Simulation summary

## BeCN2 (I-4m2, no. 119), B on the C site (BC), 1 out of 9
GAM results
substitution energy: 1.48 eV

## Sn4Ge4S3Se5 (Pm, no. 6), Te on the S site (TeS) (site 2 of 3), 1 out of 6
DFT (LDA) results
remark: doubtful: it includes the strain energy of another functional's geometry
substitution energy: 0.69 eV

## Sn4AsSeS2 (P2/m, no. 10), I on the S site (IS) (site 1 of 2), 1 out of 8
rev-vdW-DF2 results
remark: doubtful: it includes the strain energy of another functional's geometry
substitution energy: 0.52 eV

## intermetallic Zr4MoIr3 (I4/mmm, no. 139), Ru on the Ir site (RuIr) (site 2 of 2), 1 out of 12
DFT (PBEsol) results
substitution energy: 0.42 eV

## barium lutetium bismuth oxide (Ba2LuBiO6) (C2/m, no. 12), Ge on the Bi site (GeBi), 1 out of 4
SevenNet-0 (machine-learned potential) results
substitution energy: -0.79 eV

## Mg3Au2Zn (P4/mmm), Hg substituting for Au, 1 in 16
DFT (r2SCAN) results
substitution energy: 0.87 eV

## hR24-WB3 (R-3m), P substituting for B, 1 in 24
rMS-RPBEl results
remark: doubtful: it includes the strain energy of another functional's geometry
substitution energy: 2.60 eV

## rocksalt tantalum(IV) carbide (Fm-3m, no. 225), Ti on the Ta site (TiTa), 1 out of 27
r2SCAN+SOC results
substitution energy: -1.15 eV